Simulation summary

## TiAl3 (space group I4/mmm), interstitial O, another low site, O next to 1 Ti and 4 Al, 1.83 Å from the nearest ideal Ti site
r2SCAN results
O Bader charge: -1.86 e
Bader atomic volume of oxygen: 11.8 Å³

## Pt2Al3 (space group P-3m1, #164), C interstitial
r2SCAN results
defect relaxation volume (180-site supercell): 9.6 Å³
d_min(defect–Al): 1.96 Å
Q_Bader(C), defect atom: -2.38 e